{"formula": "SnCd4Se3Te2", "sg": "R3m", "xc": "PET-OMAD-S (machine-learned potential)", "ΔE_f [eV/atom]": -0.38}
{"formula": "InPtZr", "sg": "P-62m", "xc": "DFT-PBEsol", "remark": "without LO-TO splitting", "highest Γ-point phonon frequency [cm-1]": 209}
{"formula": "Zn2Pt2La", "sg": "P4/mmm", "xc": "MACE-MPA-0 (machine-learned potential)", "lowest q = 0 optical phonon frequency ν_opt (minus sign if imaginary) [cm-1]": 66.65}
{"formula": "SnZnCu2SeS3", "sg": "Cm", "xc": "mBEEF", "remark": "doubtful: it includes the strain energy of another functional's geometry", "energy of mixing ΔE_mix (reference states: Cu2ZnSnS4 and Cu2ZnSnSe4, both in space group P-42m) [meV atom⁻¹]": 5.715}
{"formula": "AlGa3In2P6", "sg": "P-4m2", "xc": "DFT-PBEsol", "atomic volume [Å³ per atom]": 21.8}
{"formula": "ZrMoHfCN2", "sg": "Cmcm", "xc": "DFT (r2SCAN)", "ΔE_f [eV/atom]": -1.11}
{"formula": "Sn3GeO8", "sg": "Pmmm", "xc": "DFT (r2SCAN)", "calculated band gap E_g [eV]": 1.59}
{"formula": "In2Lu2S", "sg": "R-3m", "xc": "PBEsol+SOC", "average DOS within approximately ±0.2 eV of the Fermi level [states/eV per atom]": 0.537}